First-principles data

| compound | space group | functional | result |
|---|---|---|---|
| PtCuSbSe$_{3}$ | No. 19 | r2SCAN meta-GGA | electrons per atom (filled shells, Cu 3d) 9.7; band centre from the valence band top (filled shells, Cu 3d) -2.09 eV; electrons per atom (filled shells, Pt 5d) 8.8; band centre from the valence band top (filled shells, Pt 5d) -3.25 eV; electrons per atom (filled shells, Sb 5s) 1.9; band centre from the valence band top (filled shells, Sb 5s) -8.78 eV |
| Ni$_{6}$Ge$_{2}$H | No. 225 | r2SCAN meta-GGA | electrons per atom (filled shells, Ni 3d) 8.9; band centre from the Fermi level (filled shells, Ni 3d) -2.31 eV; electrons per atom (filled shells, Ge 4s) 1.5; band centre from the Fermi level (filled shells, Ge 4s) -10.18 eV; electrons per atom (filled shells, Ge 4p) 3.1; band centre from the Fermi level (filled shells, Ge 4p) -5.13 eV |
| Bi$_{2}$ZnVO$_{6}$ (bismuth zinc vanadium oxide) | No. 8 | r²SCAN+U | electrons per atom (filled shells, V 3d) 3.0; band centre from the valence band top (filled shells, V 3d) -3.41 eV; electrons per atom (filled shells, O 2p) 5.0; band centre from the valence band top (filled shells, O 2p) -3.73 eV |
| K$_{2}$Pu$_{2}$O$_{7}$ (potassium plutonium oxide) | No. 11 | r²SCAN+U | electrons per atom (filled shells, O 2p) 4.5; band centre from the valence band top (filled shells, O 2p) -3.07 eV |
| Cs$_{3}$U$_{2}$O$_{10}$As | No. 15 | r2SCAN meta-GGA | electrons per atom (filled shells, Cs 5p) 5.9; band centre from the valence band top (filled shells, Cs 5p) -6.76 eV; electrons per atom (filled shells, U 6d) 1.7; band centre from the valence band top (filled shells, U 6d) -3.03 eV; electrons per atom (filled shells, U 5f) 2.5; band centre from the valence band top (filled shells, U 5f) -1.58 eV |
| Sr$_{2}$Ga$_{3}$Al$_{4}$Ge (strontium gallium aluminum germanide) | No. 115 | r2SCAN meta-GGA | electrons per atom (filled shells, Ge 4s) 1.4; band centre from the Fermi level (filled shells, Ge 4s) -8.54 eV; electrons per atom (filled shells, Ge 4p) 2.9; band centre from the Fermi level (filled shells, Ge 4p) -3.55 eV |
| intermetallic La$_{4}$IrGa$_{3}$ | No. 25 | r2SCAN meta-GGA | electrons per atom (filled shells, Ga 4s) 1.1; band centre from the Fermi level (filled shells, Ga 4s) -6.05 eV; electrons per atom (filled shells, Ga 4p) 2.1; band centre from the Fermi level (filled shells, Ga 4p) -1.64 eV |
| BaCa2Ag | P4/mmm | r2SCAN meta-GGA | electrons per atom (filled shells, Ba 5p) 6.0; band centre from the Fermi level (filled shells, Ba 5p) -14.54 eV; electrons per atom (filled shells, Ag 4d) 9.9; band centre from the Fermi level (filled shells, Ag 4d) -4.96 eV |
| C$_{16}$H$_{15}$BrN$_{2}$OS$_{2}$ | No. 2 | r²SCAN+rVV10 | electrons per atom (filled shells, C 2p) 2.8; band centre from the valence band top (filled shells, C 2p) -5.10 eV; electrons per atom (filled shells, H 1s) 0.7; band centre from the valence band top (filled shells, H 1s) -5.93 eV; electrons per atom (filled shells, O 2p) 4.2; band centre from the valence band top (filled shells, O 2p) -4.75 eV |
| BaBiMgF$_{7}$ (barium bismuth magnesium fluoride) | No. 14 | r2SCAN meta-GGA | electrons per atom (filled shells, Ba 5p) 6.0; band centre from the valence band top (filled shells, Ba 5p) -9.27 eV; electrons per atom (filled shells, Bi 6s) 1.9; band centre from the valence band top (filled shells, Bi 6s) -6.85 eV; electrons per atom (filled shells, Bi 6p) 1.0; band centre from the valence band top (filled shells, Bi 6p) -3.80 eV |
| intermetallic CaPd$_{2}$Ga$_{3}$ | No. 191 | r2SCAN meta-GGA | electrons per atom (filled shells, Pd 4d) 9.3; band centre from the Fermi level (filled shells, Pd 4d) -3.44 eV; electrons per atom (filled shells, Ga 4s) 1.1; band centre from the Fermi level (filled shells, Ga 4s) -6.93 eV; electrons per atom (filled shells, Ga 4p) 2.4; band centre from the Fermi level (filled shells, Ga 4p) -3.41 eV |
| intermetallic ZrNiPtZn | No. 119 | r2SCAN meta-GGA | electrons per atom (filled shells, Zn 3d) 9.9; band centre from the Fermi level (filled shells, Zn 3d) -7.58 eV |
| Rb2B2P2O9 | P-1 | r2SCAN meta-GGA | electrons per atom (filled shells, O 2p) 5.0; band centre from the valence band top (filled shells, O 2p) -2.98 eV |
| La4GaBiO | Cmcm | r²SCAN+rVV10 | electrons per atom (filled shells, Ga 4p) 2.3; band centre from the Fermi level (filled shells, Ga 4p) -1.07 eV; electrons per atom (filled shells, Bi 6s) 1.6; band centre from the Fermi level (filled shells, Bi 6s) -10.94 eV; electrons per atom (filled shells, Bi 6p) 3.6; band centre from the Fermi level (filled shells, Bi 6p) -2.52 eV |
| Pt2AuGe4 | R-3m | r2SCAN meta-GGA | electrons per atom (filled shells, Pt 5d) 8.9; band centre from the Fermi level (filled shells, Pt 5d) -4.38 eV; electrons per atom (filled shells, Au 5d) 9.6; band centre from the Fermi level (filled shells, Au 5d) -4.95 eV; electrons per atom (filled shells, Ge 4s) 1.6; band centre from the Fermi level (filled shells, Ge 4s) -8.65 eV |
| intermetallic Pd$_{2}$Au$_{3}$Sn$_{2}$ | No. 12 | r2SCAN meta-GGA | electrons per atom (filled shells, Pd 4d) 9.4; band centre from the Fermi level (filled shells, Pd 4d) -3.05 eV; electrons per atom (filled shells, Au 5d) 9.7; band centre from the Fermi level (filled shells, Au 5d) -4.50 eV; electrons per atom (filled shells, Sn 5s) 1.5; band centre from the Fermi level (filled shells, Sn 5s) -7.43 eV |
| Sc$_{2}$TiGaN (scandium titanium gallium nitride) | No. 123 | r2SCAN meta-GGA | electrons per atom (filled shells, Sc 3d) 1.8; band centre from the Fermi level (filled shells, Sc 3d) -2.40 eV; electrons per atom (filled shells, Ti 3d) 2.7; band centre from the Fermi level (filled shells, Ti 3d) -1.92 eV; electrons per atom (filled shells, Ga 4s) 1.2; band centre from the Fermi level (filled shells, Ga 4s) -6.83 eV |
| Ba3WN4 | Pbca | r2SCAN meta-GGA | electrons per atom (filled shells, Ba 5p) 6.0; band centre from the valence band top (filled shells, Ba 5p) -11.86 eV; electrons per atom (filled shells, W 5d) 3.9; band centre from the valence band top (filled shells, W 5d) -2.79 eV; electrons per atom (filled shells, N 2p) 4.4; band centre from the valence band top (filled shells, N 2p) -1.47 eV |
| NaAuI$_{2}$ (sodium gold iodide) | No. 166 | r²SCAN+rVV10 | electrons per atom (filled shells, Au 5d) 9.7; band centre from the valence band top (filled shells, Au 5d) -1.95 eV; electrons per atom (filled shells, I 5p) 5.5; band centre from the valence band top (filled shells, I 5p) -1.73 eV |
| AcHCl$_{2}$ | No. 11 | r2SCAN meta-GGA | electrons per atom (filled shells, Ac 6d) 1.6; electrons per atom (filled shells, Ac 5f) 0.4; band centre from the valence band top (filled shells, Ac 5f) -1.59 eV; electrons per atom (filled shells, H 1s) 1.1; band centre from the valence band top (filled shells, H 1s) -0.73 eV; electrons per atom (filled shells, Cl 3p) 5.4 |
| C$_{8}$H$_{30}$N$_{4}$O$_{12}$P$_{4}$ | No. 2 | r²SCAN+rVV10 | electrons per atom (filled shells, C 2p) 3.1; band centre from the valence band top (filled shells, C 2p) -4.10 eV; electrons per atom (filled shells, H 1s) 0.6; band centre from the valence band top (filled shells, H 1s) -5.58 eV; electrons per atom (filled shells, P 3p) 1.4; band centre from the valence band top (filled shells, P 3p) -5.15 eV |
| intermetallic YIrIn$_{5}$ | No. 123 | r2SCAN meta-GGA | electrons per atom (filled shells, Y 4d) 2.4; band centre from the Fermi level (filled shells, Y 4d) -2.49 eV; electrons per atom (filled shells, Ir 5d) 8.2; band centre from the Fermi level (filled shells, Ir 5d) -2.75 eV; electrons per atom (filled shells, In 5s) 1.1; band centre from the Fermi level (filled shells, In 5s) -6.03 eV |
| NiGaAm$_{3}$S$_{7}$ (nickel gallium americium sulfide) | No. 173 | r2SCAN meta-GGA | electrons per atom (filled shells, Am 5f) 6.4; band centre from the valence band top (filled shells, Am 5f) -0.83 eV; electrons per atom (filled shells, S 3p) 4.6; band centre from the valence band top (filled shells, S 3p) -2.79 eV |
| Ce$_{5}$Si$_{3}$ (cerium silicide) | No. 140 | r2SCAN meta-GGA | electrons per atom (filled shells, Ce 5d) 2.3; band centre from the Fermi level (filled shells, Ce 5d) -1.74 eV; electrons per atom (filled shells, Ce 4f) 1.1; band centre from the Fermi level (filled shells, Ce 4f) -0.41 eV; electrons per atom (filled shells, Si 3p) 2.7; band centre from the Fermi level (filled shells, Si 3p) -2.12 eV |